Simulation summary

According to r2SCAN, RbSrPd4Tl2 (space group C2/c) has a mass density of 7.90 g cm⁻³, an energy relative to competing phases of 51 meV atom⁻¹, a cohesion energy of 3.23 eV per atom and a density of states at the Fermi level of 0.38 per eV per atom. According to DD-r2SCANH with spin-orbit coupling, Cs3Au3Sb2 (space group R-3m) has a calculated E_gap of 1.9 eV. According to DD-r2SCANH with spin-orbit coupling, RbBr7 (space group R-3m) has a minimum direct energy gap less the fundamental gap with the dielectric-dependent hybrid DD-r²SCANH of 0.00 eV. At the r2SCAN level, LiTaFe2H6 (space group Fm-3m) shows a formation energy per atom of 0.0 eV per atom.